PW91 run on CuAl (P-6m2), lead at the copper position (PbCu), 1 out of 18 finished: mean density of states in a window of roughly ±0.4 eV centred on EF = 0.318 states/eV per atom
DFT-PBE run on ZrSc5VTe2 (Amm2) finished: mean density of states in a window of roughly ±0.4 eV centred on EF = 0.777 states/eV per atom
DFT-PBEsol run on W2Co2CSe (Pmn21) finished: mean density of states in a window of roughly ±0.4 eV centred on EF = 0.687 states/eV per atom
DFT (LDA) run on AgAlTe2 (R-3m), neutral tellurium-site vacancy (VTe), supercell size: 52 atoms (remark: doubtful) finished: mean density of states in a window of roughly ±0.4 eV centred on EF = 0.264 states/eV per atom
rev-vdW-DF2 run on TiSnS2Se2 (P3m1) finished: mean density of states in a window of roughly ±0.4 eV centred on EF = 0.169 states/eV per atom
DFT-PBEsol run on Mg3Ni3As4 (R3m) finished: mean density of states in a window of roughly ±0.4 eV centred on EF = 0.435 states/eV per atom
r2SCAN+rVV10 run on NbWSe2Te2 (P3m1) finished: mean density of states in a window of roughly ±0.4 eV centred on EF = 0.431 states/eV per atom
PBE+D3(BJ) run on W2ZrMoTe8 (Pm) finished: mean density of states in a window of roughly ±0.4 eV centred on EF = 0.416 states/eV per atom, energy of mixing ΔE_mix (reference states: WMoTe4 and WZrTe4, both in space group Pmn21) = 7.017 meV/atom
DFT-r2SCAN run on LaB6 (Pm-3m) finished: mean density of states in a window of roughly ±0.4 eV centred on EF = 0.128 states/eV per atom
r2SCAN+rVV10 run on NbWSe4 (Pmmn) finished: mean density of states in a window of roughly ±0.4 eV centred on EF = 0.427 states/eV per atom
DFT (LDA) run on thiospinel Co3S4, selenium at the sulfur position (SeS), dopant: Se, 6.25% finished: mean density of states in a window of roughly ±0.4 eV centred on EF = 0.538 states/eV per atom
DFT-PBE run on Sn2Ge3Si3 (P1), Sb substituting for Ge (site 2 of 6), 1 in 12 finished: mean density of states in a window of roughly ±0.4 eV centred on EF = 0.126 states/eV per atom